| crystal | space group | method | enthalpy of formation [eV per atom] |
|---|---|---|---|
| Co2NiBeB2 | Cmcm | DFT (r2SCAN) | -0.18 |
| Na4AuPbSb | R3m | DFT (r2SCAN) | -0.35 |
| LaNi5H4 | P3m1 | DFT (r2SCAN) | -0.19 |
| Au4Cd | I4/m | DFT (r2SCAN) | -0.12 |
| IrSbSe | Pmn21 | r2SCAN+rVV10 | -0.53 |
| ThIrP | P3m1 | DFT-PBEsol | -1.27 |
| Bi2InPSe3 | P3m1 | rev-vdW-DF2 | -0.26 |
| Ba2AsBr | R-3m | vdW-DF-cx | -1.67 |